First-principles data

cyclo-C(CC)CHCH(O)CHCHCH adsorbed on Mo(111) was studied in rev-vdW-DF2, where its shortest interfacial C–Mo bond, adsorbate C to surface Mo equals 2.10 Å, its shortest interfacial O–Mo bond, adsorbate O to surface Mo equals 1.93 Å, its maximum C-C bond length within the adsorbate equals 1.52 Å and its d(C–O) in the adsorbate equals 1.42 Å.